Calculations on CaIn5S8 in F-43m with r2SCAN+rVV10 yield a Ca 3d PDOS at EF (states/eV/Ca atom) of 0.096, an In 5s PDOS at EF (states/eV/In atom) of 0.24, an In 5p PDOS at EF (states/eV/In atom) of 0.084 and a S 3p PDOS at EF (states/eV/S atom) of 0.11.
With r2SCAN meta-GGA, we obtain for ordered Ba1.5Sr2.5Cu3CoO12 in Cm a Ba 5d PDOS at EF (states/eV/Ba atom) of 0.023, a Sr 4d PDOS at EF (states/eV/Sr atom) of 0.021, a Cu 3d PDOS at EF (states/eV/Cu atom) of 0.33, a Co 3d PDOS at EF (states/eV/Co atom) of 0.40 and an O 2p PDOS at EF (states/eV/O atom) of 0.46.
Calculations on LaCoAs2 in P4/nmm with r2SCAN meta-GGA yield a La 5d PDOS at EF (states/eV/La atom) of 0.50, a La 4f PDOS at EF (states/eV/La atom) of 0.10, a Co 3d PDOS at EF (states/eV/Co atom) of 0.85, an As 4s PDOS at EF (states/eV/As atom) of 0.022 and an As 4p PDOS at EF (states/eV/As atom) of 0.24.
Calculations on HfRh2Al5 in I4/mmm with r2SCAN meta-GGA yield a Hf 5d PDOS at EF (states/eV/Hf atom) of 1.13, a Rh 4d PDOS at EF (states/eV/Rh atom) of 0.71 and an Al 3p PDOS at EF (states/eV/Al atom) of 0.21.
With r2SCAN meta-GGA, we obtain for Sc3AuSi3 in Pnma a Sc 3d PDOS at EF (states/eV/Sc atom) of 0.51, an Au 5d PDOS at EF (states/eV/Au atom) of 0.050 and a Si 3p PDOS at EF (states/eV/Si atom) of 0.085.
With r2SCAN+U, we obtain for YPu4O10 in I4/m an Y 4d PDOS at EF (states/eV/Y atom) of 0.028, a Pu 6d PDOS at EF (states/eV/Pu atom) of 0.013, a Pu 5f PDOS at EF (states/eV/Pu atom) of 0.49 and an O 2p PDOS at EF (states/eV/O atom) of 0.17.
Calculations on Cr2MnPd9 in P4/mmm with r2SCAN meta-GGA yield a Cr 3d PDOS at EF (states/eV/Cr atom) of 1.51, a Mn 3d PDOS at EF (states/eV/Mn atom) of 0.18 and a Pd 4d PDOS at EF (states/eV/Pd atom) of 1.06.
Calculations on Ca2PdBi2 in C2/m with r2SCAN+rVV10 yield a Ca 3d PDOS at EF (states/eV/Ca atom) of 0.22, a Pd 4d PDOS at EF (states/eV/Pd atom) of 0.26, a Bi 6s PDOS at EF (states/eV/Bi atom) of 0.026 and a Bi 6p PDOS at EF (states/eV/Bi atom) of 0.50.